Computed values

- triclinic CuAgIn$_2$Se$_2$Te$_2$ (P1): HISS theoretical E$_g$ 1.33 eV
- CSe2 (Cmce), at 4.5 GPa: HSE06+D3 (remark: doubtful: two programs disagree under rVV10) cell parameter a 5.834 Å, b-axis lattice constant 5.280 Å
- tetragonal Sc$_3$CoPt$_2$ (P4/mmm): HSE06 hybrid DFT magnetic moment 0.17 μB per atom
- monoclinic Sn$_3$SiGe$_4$ (Cm), -1.5% uniaxial strain along [001]: r2SCAN meta-GGA lowest zone-center optical phonon frequency (negative if imaginary) 37.07 cm-1